DFT results

With r2SCAN-D4//ωB97X-D3(BJ), we obtain for the gas-phase dissociative electron attachment e⁻ + Rh(allyl)3 → Rh(allyl)2⁻ + allyl (remark: not checked against measurements) a thermochemical onset at 0 K of 0.47 eV.
With r2SCAN-D4//ωB97X-D3(BJ), we obtain for the dissociative (e,2e) reaction of gas-phase SrS leading to S⁺ and atomic Sr (remark: not checked against measurements) a thermochemical onset at 0 K of 14.38 eV.
Calculations on the reaction NbFCl(g) + e⁻ → NbCl⁺(g) + F(g) + 2e⁻ with ωB97M-V//ωB97X-D3(BJ) (remark: not checked against measurements) yield a thermochemical onset at 0 K of 13.60 eV.
Calculations on the gas-phase ion-pair dissociation e⁻ + MnBr2 → MnBr⁺ + Br⁻ + e⁻ with CCSD(T)//ωB97X-D3(BJ) (remark: not checked against measurements) yield a thermochemical onset at 0 K of 8.44 eV.
With B2GP-PLYP-D3(BJ)//ωB97X-D3(BJ), we obtain for the ionizing collision of an electron with a free NbOBr3 molecule producing NbOBr2 + Br⁺ + 2e (remark: not checked against measurements) a thermochemical onset at 0 K of 15.63 eV.
Calculations on the gas-phase ion-pair formation e⁻ + WOCl4(PMe3) → WOCl3(PMe3)⁺ + Cl⁻ + e⁻ with B2GP-PLYP-D3(BJ)//ωB97X-D3(BJ) (remark: not checked against measurements) yield a thermochemical onset at 0 K of 6.08 eV.
With r2SCAN-D4//ωB97X-D3(BJ), we obtain for Cl atom loss on electron ionization of gaseous Zr(SiCl3)Cl3 leaving a rearranged Zr(SiCl3)Cl2⁺ cation and 2 free electrons (remark: not checked against measurements) a thermochemical onset at 0 K of 11.49 eV.
With B2GP-PLYP-D3(BJ)//ωB97X-D3(BJ), we obtain for the gas-phase ion-pair dissociation e⁻ + SnH3Cl → SnH3⁺ + Cl⁻ + e⁻ (remark: not checked against measurements) a thermochemical onset at 0 K of 7.97 eV.
With r2SCAN-D4//ωB97X-D3(BJ), we obtain for the gas-phase dissociative ionization e⁻ + ZrCp(NMe2)2 → ZrCp(NMe2)⁺ (rearranged) + NMe2 + 2 e⁻ (remark: not checked against measurements) a thermochemical onset at 0 K of 8.82 eV.
With B2GP-PLYP-D3(BJ)//ωB97X-D3(BJ), we obtain for the gas-phase ion-pair dissociation e⁻ + CuClBr → CuCl⁺ + Br⁻ + e⁻ (remark: not checked against measurements) a thermochemical onset at 0 K of 8.24 eV.
With ωB97M-V//ωB97X-D3(BJ), we obtain for the gas-phase ion-pair formation e⁻ + GeCl3(NHtBu) → GeCl3⁻ + NHtBu⁺ (rearranged) + e⁻ (remark: not checked against measurements) a thermochemical onset at 0 K of 4.41 eV.
Calculations on gas-phase In(O2CH)2⁺ production via e⁻ + In(O2CH)3 → In(O2CH)2⁺ + O2CH + 2e⁻ with PBE0-D3(BJ)//ωB97X-D3(BJ) (remark: not checked against measurements) yield a thermochemical onset at 0 K of 11.41 eV.
With r2SCAN-D4//ωB97X-D3(BJ), we obtain for dissociative electron attachment to gas-phase CH2FI yielding F⁻ and CH2I (remark: not checked against measurements) a thermochemical onset at 0 K of 1.18 eV.
With PBE0-D3(BJ)//ωB97X-D3(BJ), we obtain for the gas-phase ion-pair dissociation e⁻ + RuH2(CO)4 → RuH(CO)4⁺ + H⁻ + e⁻ (remark: not checked against measurements) a thermochemical onset at 0 K of 9.36 eV.
Calculations on the ionizing collision of an electron with a free SiCl2(OH)2 molecule producing SiCl(OH)2 + Cl⁺ + 2e with PBE0-D3(BJ)//ωB97X-D3(BJ) (remark: not checked against measurements) yield a thermochemical onset at 0 K of 17.78 eV.
With PBE0-D3(BJ)//ωB97X-D3(BJ), we obtain for the dissociative attachment process e + SbI2 → I + SbI⁻ in the gas phase (remark: not checked against measurements) a thermochemical onset at 0 K of 0.49 eV.
With CCSD(T)//ωB97X-D3(BJ), we obtain for the ionizing collision of an electron with a free CHFI molecule producing CHF + I⁺ + 2e (remark: not checked against measurements) a thermochemical onset at 0 K of 12.27 eV.
Calculations on the gas-phase dissociative ionization e⁻ + GaMe(NH2)2 → Ga(NH2)2 + CH3⁺ + 2 e⁻ with CCSD(T)//ωB97X-D3(BJ) (remark: not checked against measurements) yield a thermochemical onset at 0 K of 13.20 eV.
Calculations on the gas-phase dissociative electron attachment e⁻ + Si2H5 → SiH3SiH + H⁻ with CCSD(T)//ωB97X-D3(BJ) (remark: not checked against measurements) yield a thermochemical onset at 0 K of 2.29 eV.
Calculations on the gas-phase dissociative electron attachment e⁻ + InMe(nBu) → InMe⁻ + nBu with B2GP-PLYP-D3(BJ)//ωB97X-D3(BJ) (remark: not checked against measurements) yield a thermochemical onset at 0 K of 0.76 eV.
With ωB97M-V//ωB97X-D3(BJ), we obtain for the gas-phase dissociative ionization e⁻ + RhH(chd) → Rh(chd)⁺ + H + 2 e⁻ (chd: 1,3-cyclohexadiene) (remark: not checked against measurements) a thermochemical onset at 0 K of 8.76 eV.
Calculations on the dissociative attachment process e + VOBr2 → O + VBr2⁻ in the gas phase with r2SCAN-D4//ωB97X-D3(BJ) (remark: not checked against measurements) yield a thermochemical onset at 0 K of 4.48 eV.
With B2GP-PLYP-D3(BJ)//ωB97X-D3(BJ), we obtain for the gas-phase dissociative ionization e⁻ + Se(tBu)Cl → SeCl + tBu⁺ + 2 e⁻ (remark: not checked against measurements) a thermochemical onset at 0 K of 9.24 eV.
Calculations on dissociative electron attachment to gas-phase YCl3(CO) yielding Cl⁻ and YCl2(CO) with B2GP-PLYP-D3(BJ)//ωB97X-D3(BJ) (remark: not checked against measurements) yield a thermochemical onset at 0 K of 1.64 eV.
Calculations on the gas-phase dissociative electron attachment e⁻ + Ru(EtCp)Et(CO)2 → RuEt(CO)2 + EtCp⁻ with B2GP-PLYP-D3(BJ)//ωB97X-D3(BJ) (remark: not checked against measurements) yield a thermochemical onset at 0 K of 2.44 eV.
Calculations on the gas-phase dissociative ionization e⁻ + SnEtCl3 → SnCl3 + C2H5⁺ + 2 e⁻ with r2SCAN-D4//ωB97X-D3(BJ) (remark: not checked against measurements) yield a thermochemical onset at 0 K of 10.74 eV.
Calculations on the gas-phase dissociative ionization e⁻ + SiH3CH2SiH2Me → SiH3CH2SiH2 + CH3⁺ + 2 e⁻ (parent molecule: 1,3-disilabutane) with CCSD(T)//ωB97X-D3(BJ) (remark: not checked against measurements) yield a thermochemical onset at 0 K of 13.59 eV.
With PBE0-D3(BJ)//ωB97X-D3(BJ), we obtain for the gas-phase ion-pair formation e⁻ + Sr(allyl)2 → Sr(allyl)⁺ + allyl⁻ + e⁻ (remark: not checked against measurements) a thermochemical onset at 0 K of 6.87 eV.
With B2GP-PLYP-D3(BJ)//ωB97X-D3(BJ), we obtain for the gas-phase dissociative ionization e⁻ + Mo(NH3) → Mo + NH3⁺ + 2 e⁻ (remark: not checked against measurements; a ground state's spin is unsure) a thermochemical onset at 0 K of 10.31 eV.
Calculations on the ionizing collision of an electron with a free WCl3Br molecule producing WCl3 + Br⁺ + 2e with r2SCAN-D4//ωB97X-D3(BJ) (remark: not checked against measurements) yield a thermochemical onset at 0 K of 15.24 eV.
With B2GP-PLYP-D3(BJ)//ωB97X-D3(BJ), we obtain for the gas-phase dissociative electron attachment e⁻ + Te(iPr)F → TeF⁻ + iPr (remark: not checked against measurements) a thermochemical onset at 0 K of 0.07 eV.
With B2GP-PLYP-D3(BJ)//ωB97X-D3(BJ), we obtain for the gas-phase dissociative electron attachment e⁻ + Rh(C5Me5)(cod) → Rh(cod) + C5Me5⁻ (cod: 1,5-cyclooctadiene) (remark: not checked against measurements) a thermochemical onset at 0 K of 3.14 eV.